Simulation summary

crystal	space group	theory	result
tetragonal CaCoCuSi$_{2}$	I-4m2	r²SCAN	lattice parameter a 3.970 angstrom; unit-cell edge length c 9.770 angstrom; density 4.717 g/cc; mean nearest-neighbour (NN) spacing 2.468 angstrom
hexagonal Co$_{3}$Ta$_{4}$	P6/mmm	r²SCAN	lattice parameter a 4.867 angstrom; unit-cell edge length c 4.914 angstrom; density 14.84 g/cc; mean nearest-neighbour (NN) spacing 2.543 angstrom
Y6In2O	Fm-3m	r²SCAN	lattice parameter a 9.688 angstrom; density 5.691 g/cc; mean nearest-neighbour (NN) spacing 2.618 angstrom
TaMo2Si2C5	P3m1	r²SCAN	lattice parameter a 3.160 angstrom; unit-cell edge length c 13.88 angstrom; density 6.768 g/cc; mean nearest-neighbour (NN) spacing 1.957 angstrom